First-principles data

Compound, Symmetry, Case, Method, Result
Y2Ru2O7, #227, bands: r2scan, constrained RPA (on r²SCAN's bands without spin), repulsion U in the frontier d bands by constrained RPA 2.7 eV; Hund's coupling J in the frontier d bands by constrained RPA 0.30 eV; ratio U/W of the frontier d bands by constrained RPA 1.33; ratio of the cost of moving an electron between two ions to its orbitals' spread by hopping 1.51
RuTaO4, #109, bands: r2scan, constrained RPA (on r²SCAN's bands without spin), repulsion U in the frontier d bands by constrained RPA 2.3 eV; Hund's coupling J in the frontier d bands by constrained RPA 0.29 eV; ratio U/W of the frontier d bands by constrained RPA 1.09; ratio of the cost of moving an electron between two ions to its orbitals' spread by hopping 0.85
alpha-Sr2VO4, #139, bands: r2scan, constrained RPA (on r²SCAN's bands without spin), repulsion U in the frontier d bands by constrained RPA 3.7 eV; Hund's coupling J in the frontier d bands by constrained RPA 0.42 eV; ratio U/W of the frontier d bands by constrained RPA 1.50; ratio of the cost of moving an electron between two ions to its orbitals' spread by hopping 1.40
Cs2V5O13, I4mm, bands: r2scan, constrained RPA (on r²SCAN's bands without spin), repulsion U in the frontier d bands by constrained RPA 1.9 eV; ratio U/W of the frontier d bands by constrained RPA 3.28; ratio of the cost of moving an electron between two ions to its orbitals' spread by hopping 3.38
pyrochlore Lu2V2O7, #227, bands: r2scan, constrained RPA (on r²SCAN's bands without spin), repulsion U in the frontier d bands by constrained RPA 3.4 eV; Hund's coupling J in the frontier d bands by constrained RPA 0.45 eV; ratio U/W of the frontier d bands by constrained RPA 2.49; ratio of the cost of moving an electron between two ions to its orbitals' spread by hopping 2.44